Calculated properties

compound & symmetry & method & formation energy [eV/atom] \\
\hline
Ac(OH)2Br & P21/m, no. 11 & r²SCAN & -2.2 \\
TlAgRuF6 & C2, no. 5 & r²SCAN & -1.8 \\
Ir2Pt & P-3m1, no. 164 & r²SCAN & 0.0 \\
C9H14N2O7 & P21, no. 4 & r2SCAN+rVV10 & -0.5 \\
Ra2Ti6O11N2 & Cm, no. 8 & r²SCAN & -3.1 \\
KNaSrCl4 & Imma, no. 74 & r2SCAN+rVV10 & -2.5 \\
SrBi2Cu2O4Te2 & I4/mmm & r2SCAN+rVV10 & -1.2 \\
CaCuSiO4·H2O & P21/c & r²SCAN & -2.1 \\